Calculated properties

| formula | symmetry | system | theory | result |
|---|---|---|---|---|
| GaSc3 | - | (10-10) slab, approximately 11 Å thick | PBEsol | cell length a 4.918 Å; lattice parameter b 6.165 Å; nearest-neighbor distance averaged over all atoms 2.948 Å; thickness between the outermost atoms 8.740 Å |
| Nb4NiInC2 | P-6m2 | Pt substituting for Ni, 1 in 4 | r2SCAN | electronic density of states near the Fermi level (within about 0.4 eV) 0.469 states/eV per atom |